According to DFT-PBEsol, a substitutional Co impurity at the Ni site (site 3 of 7) in Pt3Ni7 [Pmm2, orthorhombic] (sublattice concentration 1/28) has a lattice constant a of 2.613 Å, a cell length b of 3.487 Å, a lattice parameter c of 13.12 Å, a mean dopant-site bond length (CN = 12) of 2.543 Å and a per-atom volume change ΔV/V0 of 0.049 %.
At the DFT (LDA) level, Ba2Sr3Au2O8 [Fmm2] (remark: doubtful: it includes the strain energy of another functional's geometry) shows an E_f of -2.3 eV per atom.